DFT results

## hexagonal ScTiN [P-6m2, no. 187]
GGA-PBEsol results
formation energy: -1.3 eV per atom